First-principles data

We ran r²SCAN on a (001)-oriented surface of Ba-Ca-Sn compound BaCa2Sn (Cmcm, #63) (thickness t = 18.0 Å) and found that its work function is 2.4 eV. We ran r²SCAN on scheelite-type EuVO4(001) (thickness t = 5.7 Å) and found that its surface energy is 0.8 J/m2. When Zr substituting for Ta in D022 TaAl3 (I4/mmm) (1 in 9) is calculated with v2-sregTM, the density of states within about 0.4 eV of the Fermi level is 0.202 states/eV per atom. When neutral antisite Pd on the Ta sublattice (Pd_Ta) in Ta-Pd-Zn compound TaPd6Zn (P4/mmm, #123) (32-atom host supercell) is calculated with PBEsol, the density of states within about 0.4 eV of the Fermi level is 0.738 states/eV per atom. When the (101) surface of FeCo2Al3 (P4/mmm) (8.0 Å film) is calculated with PBEsol+DMFT, the largest lasting moment of a d shell in the paramagnet is 1.538 μB, the largest instantaneous moment of a d shell is 2.190 μB and the mass enhancement of the quasiparticles is 2.703. When the (100) surface of RbZnInAs2 (C2/m) (6.7 Å film) is calculated with HISS, the calculated smallest direct gap is 1.149 eV. We ran r²SCAN on a neutral native C interstitial (C_i) in magnesium zirconium carbide MgZr3C2 (P6_3/mmc, #194) (36-atom host supercell) and found that its largest shift of a host atom is 0.146 Å. When a (110)-oriented surface of Fe-Ir compound Fe2Ir (C2/m, #12) (thickness t = 5.3 Å) is calculated with LDA, the calculated band gap is 0.0 eV. When a neutral Rh-on-Sc antisite in LaScRhSi2 (I-4m2) (25-atom cell) is calculated with r²SCAN, the mean outward shift of the defect site's first shell of neighbours is -0.247 Å and the largest shift of a host atom is 0.310 Å. When a Sc-for-Zr substitution (Sc_Zr) in zirconium titanium fluoride ZrTiF6 (R-3m, #166) (site fraction 1/4) is calculated with LDA, the density of states within about 0.4 eV of the Fermi level is 0.479 states/eV per atom, the net spin moment of the cell is 0.000 μB and the largest spin moment on one atom is 1.289 μB. We ran HSEsol on the niobium rhenium nitride Nb8ReN9 (Cm, #8) (intermediate pair configuration) (remark: doubtful: it includes the strain energy of another functional's geometry) and found that its interaction energy of the pair (negative for attraction) is 0.736 eV. We ran PET-OMat-S (machine-learned potential) on a (10-10)-oriented surface of La-Sc compound La2Sc (R32, #155) (thickness t = 7.1 Å) and found that its surface energy is 0.7 J/m2. When the (100) surface of Ti2Ni2Al (P4/mbm) (10.1 Å film) is calculated with HSE06 (remark: doubtful: it includes the strain energy of another functional's geometry), the surface energy is 2.5 J/m2. We ran HSE06 on Mg2La2Sb2N(100) (I4/mmm, #139) (thickness t = 9.1 Å) and found that its electron affinity is 3.3 eV. We ran HSE06 on a neutral Ga vacancy defect (Vac_Ga) in Sc-Co-Ga compound Sc2Co3Ga (R-3m, #166) (24-atom supercell, elemental reference states) (remark: doubtful: it includes the strain energy of another functional's geometry) and found that its formation energy is -5.8 eV. When CsCO3(11-20) (R-3c, #167) (thickness t = 5.9 Å) is calculated with BEEF-vdW, the work function is 5.9 eV. When a vanadium-for-W substitution in WMoSe2Te2 (P-3m1, #164) (site fraction 1/6) is calculated with HSE06, the calculated widest gap near the Fermi level is 0.539 eV and the calculated gap between filled and empty levels is 0.000 eV. We ran r²SCAN on a (100)-oriented surface of Zr-Ag compound ZrAg2 (I4/mmm, #139) (thickness t = 8.8 Å) and found that its calculated band gap is 0.0 eV. When an Al-for-Ge substitution (Al_Ge) in nickel germanide Ni7Ge (Fm-3m, #225) (site fraction 1/4) is calculated with r²SCAN, the density of states within about 0.4 eV of the Fermi level is 0.937 states/eV per atom, the spin polarisation near the Fermi level is -60.60 % and the largest spin moment on one atom is 0.796 μB. When a neutral In vacancy defect (Vac_In) in indium gallium phosphide InGaP2 (R-3m, #166) (32-atom host supercell) is calculated with LDA (remark: doubtful: the moment doesn't fit the electron count, so bands are partly filled on this k-mesh), the net spin moment of the cell is 0.554 μB and the largest spin moment on one atom is 0.101 μB. We ran r2SCAN+rVV10 on the manganese rhodium cobalt silicide MnRhCoSi (F-43m, #216) and found that its calculated band gap is 0.0 eV. We ran HSE06 on a (10-10)-oriented surface of Ca-Ir-Rh-Al compound CaIr2RhAl4 (R-3m, #166) (thickness t = 3.6 Å) (remark: doubtful) and found that its density of states within about 0.2 eV of the Fermi level is 0.320 states/eV per atom. We ran r2SCAN+rVV10 on a (010)-oriented surface of scandium nickel arsenide Sc2NiAs (Amm2, #38) (thickness t = 3.7 Å) and found that its surface energy is 1.8 J/m2. When a Ge-for-P substitution (Ge_P) in Cd2Si2PAs3 (C2, #5) (site fraction 1/4) is calculated with r²SCAN, the net spin moment of the cell is 1 μB and the largest spin moment on one atom is 0.205 μB.